We ran optB86b-vdW on tetragonal ordered Zr$_{0.5}$Ti$_{1.5}$Ta (P4/mmm, tetragonal) and found that its calculated energy band gap is 0.00 eV.

When Ag8SeF6 (R-3) is calculated with r2SCAN, the calculated energy band gap is 0.00 eV.

When monoclinic Au2 Ba1 Bi2 (P2$_1$/m, monoclinic) (same cell size and shape as BaAu$_2$Sb$_2$) is calculated with optB86b-vdW, the calculated energy band gap is 0.00 eV.

When rhombohedral As2 Au1 K4 Rb1 (R-3m, rhombohedral) is calculated with HSE06, the calculated energy band gap is 1.43 eV.

We ran HSE06 on rhombohedral Bi1 Br6 K1 Na2 (R3, rhombohedral) (+1.6% (0001) biaxial strain) and found that its calculated energy band gap is 4.47 eV.

When tetragonal perovskite lead(II) titanate is calculated with HSE06 (remark: doubtful: it relaxed to a cell whose proportions differ from the given one's by over 8%), the calculated energy band gap is 3.16 eV.

When orthorhombic Nb2 Zr1 (Fmmm, orthorhombic) is calculated with rev-vdW-DF2, the calculated energy band gap is 0.00 eV.

When tetragonal Hg1 Mg2 S4 Zn1 (P-42m, tetragonal) is calculated with HSE06, the calculated energy band gap is 2.75 eV.

When rhombohedral discandium trisulfide (R-3c, rhombohedral) (ε$_{biax}$ = +1.6% in the (11-20) plane, all other strains zero) is calculated with RS-DDH, the calculated energy band gap is 2.59 eV. As measured, unstrained Sc2S3 (Fddd) has a band gap of 2.8 eV.

When InAlB2N4 (Pm) (on the lattice of GaAlB2N4) is calculated with DD-RSH-CAM, the calculated energy band gap is 4.61 eV.

When rhombohedral Ca1 P1 Y2 (R-3m, rhombohedral) is calculated with N12, the calculated energy band gap is 0.00 eV.

When monoclinic Al2 In1 N6 Sc2 Y1 (Cm, monoclinic) (under +3% shear between [001] and [010]) is calculated with DD-RSH-CAM, the calculated energy band gap is 2.46 eV.